DFT results

Compound & Case & Method & Remark & Segregation energy from the film's middle (negative if favorable) [eV per Y] \\
\hline
freestanding (101)-oriented tetragonal Hf$_{0.5}$Zr$_{0.5}$O$_{2}$ (P42/nmc) thin film with a thickness of 6 cation layers & indexed on a 3.6 × 3.6 × 5.2 Å cell, Hf and Zr in alternate planes, 1×2 cell, bare, doped with 2 Y for Hf and 1 O vacancy per 90 Å² cell, dopants in the second cation layer at the face with the lower vacuum level before doping & r²SCAN+rVV10 & this method missed its lab check & -0.519 \\